DFT results

[r²SCAN+rVV10] ScIrFeB2 [I-4m2, No. 119]: V/N = 11 A^3/atom
[HSEsol+SOC] NbCr3Al2C2 [P3m1]: V/N = 11 A^3/atom
[PET-OMat-S (machine-learned potential)] Sc4SeTe2 [R-3m], -1% biaxial strain in the (11-20) plane: V/N = 24 A^3/atom
[HSE06+D3] SiCl4 [I-43m, No. 217], at 1 GPa: V/N = 31 A^3/atom
[MACE-MPA-0 (machine-learned potential)] Sr2CaTi3O9 [Pm, No. 6]: V/N = 12 A^3/atom
[HSE12] Nb3Zr3VBi2 [P-62m]: V/N = 21 A^3/atom
[HSE06+D3] C16H10ZnN4O2 [P-1, No. 2], at 2 GPa: V/N = 9 A^3/atom
[SevenNet-0 (machine-learned potential)] AgCuHgSnTe4 [I-4, No. 82], uniaxial strain ε = -1.5% along [100]: V/N = 33 A^3/atom
[HSE06 hybrid DFT] CdAuF5 [P-1, No. 2], ε_biax = -0.75% in the (001) plane: V/N = 17 A^3/atom
[DFT (PBEsol)] Ta3MoSi2 [Fmm2, No. 42]: V/N = 15 A^3/atom
[r2SCAN meta-GGA] BaAuP [P-6m2, No. 187], uniaxial strain ε = +1% along [0001]: V/N = 26 A^3/atom
[DFT (PBEsol)] Ta2W3Ni [C2, No. 5], at 8 GPa: V/N = 15 A^3/atom
[PET-OMat-S (machine-learned potential)] TaNbWMo [F-43m, No. 216]: V/N = 17 A^3/atom
[PET-OMat-S (machine-learned potential)] U2Ir2Sn [P4/mbm, No. 127]: V/N = 21 A^3/atom
[DFT (PBEsol)] Sr2ErPt4Si3 [P-4m2, No. 115]: V/N = 20 A^3/atom
[MACE-MPA-0 (machine-learned potential)] Co3Si [P63/mmc, No. 194], uniaxial strain ε = -3% along [1-100]: V/N = 11 A^3/atom